Computed values

Crystal & Space group & System & Method & Theoretical band gap [eV] \\
\hline
tetragonal RhZrMg & P4/nmm & (100) facet, 13.0-Å-thick slab & r2SCAN+D3(BJ)-ATM & 0.00 \\